First-principles data

Cd<sub>3</sub>MgSb<sub>8</sub> (C222) | r2SCAN+rVV10 | density: 5.93 g/cm3 | formation energy ΔE<sub>cp</sub> relative to the most competing phases: 25 meV per atom | E<sub>coh</sub>: 2.41 eV/atom
Ru4GaGe3 (Im-3m) | r2SCAN+rVV10 | density: 10.70 g/cm3 | formation energy ΔE<sub>cp</sub> relative to the most competing phases: 13 meV per atom | E<sub>coh</sub>: 5.54 eV/atom | electronic DOS g(E<sub>F</sub>): 0.23 per eV per atom
In3Sn (Pm-3m) | r2SCAN+rVV10 | density: 7.40 g/cm3 | E<sub>coh</sub>: 2.80 eV/atom | electronic DOS g(E<sub>F</sub>): 0.46 per eV per atom
PdP<sub>2</sub> (C2/c) | r2SCAN+rVV10 | density: 5.59 g/cm3 | formation energy ΔE<sub>cp</sub> relative to the most competing phases: -161 meV per atom | E<sub>coh</sub>: 4.34 eV/atom [experiment: density = 5.631 g/cm³ (monoclinic, single crystal, X-ray density, single-crystal X-ray diffraction)]
V<sub>5</sub>MnCl<sub>12</sub> (P-3m1) | r2SCAN+U+rVV10 | density: 3.10 g/cm3 | formation energy ΔE<sub>cp</sub> relative to the most competing phases: 1 meV per atom
YBiGaSbO7 (Ima2) | r²SCAN | density: 7.20 g/cm3 | formation energy ΔE<sub>cp</sub> relative to the most competing phases: 5 meV per atom | E<sub>coh</sub>: 5.09 eV/atom
Fe3GaTe2 (P63/mmc) | r²SCAN | density: 6.63 g/cm3 | formation energy ΔE<sub>cp</sub> relative to the most competing phases: 90 meV per atom | E<sub>coh</sub>: 3.67 eV/atom | electronic DOS g(E<sub>F</sub>): 0.61 per eV per atom
GaAl3As4 (P3m1) | r2SCAN+rVV10 | density: 4.12 g/cm3 | formation energy ΔE<sub>cp</sub> relative to the most competing phases: 5 meV per atom | E<sub>coh</sub>: 3.87 eV/atom
Sc<sub>3</sub>BN (R-3m) | r²SCAN | density: 3.51 g/cm3 | formation energy ΔE<sub>cp</sub> relative to the most competing phases: 44 meV per atom | E<sub>coh</sub>: 5.72 eV/atom | electronic DOS g(E<sub>F</sub>): 0.68 per eV per atom
Ga<sub>4</sub>Cd<sub>3</sub>HgAs<sub>4</sub>S<sub>4</sub> (Pm) | r2SCAN+rVV10 | density: 5.46 g/cm3 | formation energy ΔE<sub>cp</sub> relative to the most competing phases: 30 meV per atom | E<sub>coh</sub>: 3.13 eV/atom
AgSi<sub>2</sub>As<sub>3</sub> (Imm2) | r²SCAN | density: 4.84 g/cm3 | formation energy ΔE<sub>cp</sub> relative to the most competing phases: 74 meV per atom | E<sub>coh</sub>: 3.49 eV/atom
ScErSeS<sub>2</sub> (Pnma) | r²SCAN | density: 5.31 g/cm3 | formation energy ΔE<sub>cp</sub> relative to the most competing phases: 26 meV per atom
Hg<sub>2</sub>Ag<sub>2</sub>AsI<sub>3</sub> (Pmc2<sub>1</sub>), no spin | r²SCAN | density: 6.43 g/cm3 | E<sub>coh</sub>: 1.90 eV/atom
GeNb2O6 (C2/c) | r2SCAN+rVV10 | density: 5.23 g/cm3 | formation energy ΔE<sub>cp</sub> relative to the most competing phases: 25 meV per atom | E<sub>coh</sub>: 6.40 eV/atom
MgTi3Pt4Ge4 (P-43m) | r²SCAN | density: 9.63 g/cm3 | E<sub>coh</sub>: 5.33 eV/atom | electronic DOS g(E<sub>F</sub>): 0.657 per eV per atom
Sr2La (P4/nmm) | revTPSS | density: 3.69 g/cm3 | electronic DOS g(E<sub>F</sub>): 1.39 per eV per atom
Zn<sub>2</sub>CuAs<sub>2</sub>O<sub>6</sub> (Pbam) | r2SCAN+U | density: 4.26 g/cm3 | formation energy ΔE<sub>cp</sub> relative to the most competing phases: 19 meV per atom
chalcopyrite CdGeAs<sub>2</sub> | r2SCAN+rVV10 | density: 5.58 g/cm3 | formation energy ΔE<sub>cp</sub> relative to the most competing phases: -15 meV per atom | E<sub>coh</sub>: 3.01 eV/atom [experiment: density = 5.6 g/cm³ (chalcopyrite, 298 K, crystalline)]
WBO<sub>3</sub> (C2/c) | r2SCAN+U | density: 8.88 g/cm3 | formation energy ΔE<sub>cp</sub> relative to the most competing phases: 117 meV per atom
AlSr<sub>2</sub>SiBO<sub>7</sub> (P2<sub>1</sub>) | r²SCAN | density: 3.97 g/cm3 | formation energy ΔE<sub>cp</sub> relative to the most competing phases: 8 meV per atom | E<sub>coh</sub>: 6.35 eV/atom
CaC6 (Cmmm) | r²SCAN | density: 2.71 g/cm3 | formation energy ΔE<sub>cp</sub> relative to the most competing phases: 94 meV per atom | E<sub>coh</sub>: 6.83 eV/atom | electronic DOS g(E<sub>F</sub>): 0.08 per eV per atom
PdLaAs (P6<sub>3</sub>/mmc) | PBEsol | density: 8.19 g/cm3 | formation energy ΔE<sub>cp</sub> relative to the most competing phases: -63 meV per atom | electronic DOS g(E<sub>F</sub>): 0.19 per eV per atom
TiMgO<sub>3</sub> (C2/m) | r2SCAN+U | density: 3.68 g/cm3 [experiment: TiMgO3 (geikielite, R-3): density = 4.05 g/cm³ (natural mineral, specific gravity)]
GaZn (I4<sub>1</sub>md) | r²SCAN | density: 6.82 g/cm3 | formation energy ΔE<sub>cp</sub> relative to the most competing phases: 66 meV per atom | E<sub>coh</sub>: 2.09 eV/atom | electronic DOS g(E<sub>F</sub>): 0.24 per eV per atom
LiCuSb (P-6m2) | r²SCAN | density: 5.92 g/cm3 | formation energy ΔE<sub>cp</sub> relative to the most competing phases: 19 meV per atom | electronic DOS g(E<sub>F</sub>): 0.17 per eV per atom
Sc15Os5C19 (P-1) | r2SCAN+rVV10 | density: 6.72 g/cm3 | formation energy ΔE<sub>cp</sub> relative to the most competing phases: 27 meV per atom | E<sub>coh</sub>: 7.03 eV/atom | electronic DOS g(E<sub>F</sub>): 0.23 per eV per atom
Cr<sub>2</sub>NiO<sub>7</sub> (Pnma) | r2SCAN+U | density: 2.81 g/cm3 | formation energy ΔE<sub>cp</sub> relative to the most competing phases: 21 meV per atom
Cu4InSn (F-43m) | r²SCAN | density: 9.02 g/cm3 | E<sub>coh</sub>: 3.50 eV/atom | electronic DOS g(E<sub>F</sub>): 0.222 per eV per atom
NiBiO<sub>3</sub> (P2<sub>1</sub>/m) | r2SCAN+U | density: 9.06 g/cm3 | formation energy ΔE<sub>cp</sub> relative to the most competing phases: 33 meV per atom
orthorhombic FeCaO<sub>3</sub> | r²SCAN | density: 4.54 g/cm3 | electronic DOS g(E<sub>F</sub>): 0.18 per eV per atom
CuBiO<sub>2</sub> (P2<sub>1</sub>/m) | r²SCAN | density: 7.82 g/cm3 | formation energy ΔE<sub>cp</sub> relative to the most competing phases: 49 meV per atom | E<sub>coh</sub>: 3.91 eV/atom
SnGe5O12 (P-31m) | r²SCAN | density: 6.47 g/cm3 | formation energy ΔE<sub>cp</sub> relative to the most competing phases: 72 meV per atom | E<sub>coh</sub>: 4.91 eV/atom